Computed values

CuAu-I ordered InGaAs2 (P-4m2), Zn substituting for Ga, 1 in 8 by revPBE+D3(BJ) (remark: doubtful: it includes the strain energy of another functional's geometry) => substitution energy 0.7 eV
tantalum tungsten sulfide (TaWS4) (P-6m2), Cl_S center (next to 3 Ta), 1 of 16 replaced by PBE+D3(BJ) => substitution energy -0.6 eV
strontium calcium copper antimonide (SrCaCu2Sb2) (P-3m1), Pb_Cu center, 1 of 8 replaced by PET-OMAD-S (machine-learned potential) => substitution energy 1.4 eV
AlZn (P-6m2), Sn substituting for Al, 1 in 18 by PBE+D3 (remark: doubtful: it includes the strain energy of another functional's geometry) => substitution energy 0.8 eV